Compound & Space group & System & Functional & Remark & Result \\
\hline
RbO & Immm & (010) surface, 11.9 Å film & DFT-PBE & doubtful: it includes the strain energy of another functional's geometry & surface energy 0.23 J/m2 \\
(010)-oriented Ni$_{3}$Sn$_{3}$Bi surface & Cm & film 10.2 angstroms in thickness & r2SCAN+rVV10 & - & work function 4.53 eV \\
shandite-type Rh$_{3}$Pb$_{2}$Se$_{2}$ & - & neutral selenium monovacancy, 28-atom supercell & DFT-PBEsol & - & density of states within about 0.4 eV of the Fermi level 0.543 states/eV per atom \\
SnGeS$_{2}$Se$_{2}$ & Pm & - & PBE+D3(BJ) & doubtful: the gap is so narrow that the bands may be inverted & hole mass (harmonic mean over directions) 0.578 m_e \\